First-principles data

According to r2SCAN, LaIrGa (Pnma) has a field gradient Vzz (Ir) of 31.1 ×10²¹ V/m² and a field gradient's asymmetry (Ir) of 0.25. At the r2SCAN level, MoPt2 (Cmcm) shows a field gradient Vzz (Pt) of 0.36 ×10²¹ V/m² and a field gradient's asymmetry (Pt) of 0.29. According to r²SCAN+rVV10, FrAuS2 (Cmcm) has a field gradient Vzz (Au) of 23.0 ×10²¹ V/m², a field gradient's asymmetry (Au) of 0.51, a quadrupole coupling size (Au) of 304 MHz and a highest NQR line (Au) of 158 MHz. At the r2SCAN level, PtSn2 (Pnnm) shows a field gradient Vzz (Pt) of 18.3 ×10²¹ V/m² and a field gradient's asymmetry (Pt) of 0.25. At the r2SCAN level, Y7Ir2S2 (Imm2) shows a field gradient Vzz (Ir) of -30.3 ×10²¹ V/m², a field gradient's asymmetry (Ir) of 0.77, a quadrupole coupling size (Ir) of 598 MHz and a highest NQR line (Ir) of 327 MHz. According to r2SCAN, Y3Ir2Cu2Si4 (Immm) has a field gradient Vzz (Ir) of 5.89 ×10²¹ V/m², a field gradient's asymmetry (Ir) of 0.08, a quadrupole coupling size (Ir) of 116 MHz and a highest NQR line (Ir) of 58.1 MHz. At the r2SCAN level, SrCaAu6 (Pm-3) shows a field gradient Vzz (Au) of -25.7 ×10²¹ V/m², a field gradient's asymmetry (Au) of 0.06, a quadrupole coupling size (Au) of 340 MHz and a highest NQR line (Au) of 170 MHz. According to r2SCAN, Nb7Pt (R-3m) has a field gradient Vzz (Pt) of 9.34 ×10²¹ V/m² and a field gradient's asymmetry (Pt) of 0.00. According to r2SCAN, RhPtBi2 (P-3m1) has a field gradient Vzz (Pt) of -13.9 ×10²¹ V/m² and a field gradient's asymmetry (Pt) of 0.00. At the r2SCAN level, BaIrAgGe (P4/nmm) shows a field gradient Vzz (Ir) of 17.3 ×10²¹ V/m² and a field gradient's asymmetry (Ir) of 0.00. At the r2SCAN level, La2IrSi (P21/m) shows a field gradient Vzz (Ir) of -44.2 ×10²¹ V/m², a field gradient's asymmetry (Ir) of 0.49, a quadrupole coupling size (Ir) of 871 MHz and a highest NQR line (Ir) of 453 MHz. According to r2SCAN, FePd2Pt6 (P42/mnm) has a field gradient Vzz (Fe) of -0.54 ×10²¹ V/m², a field gradient Vzz (Pd) of -0.66 ×10²¹ V/m², a quadrupole coupling size (Pd) of 10.5 MHz and a highest NQR line (Pd) of 3.12 MHz.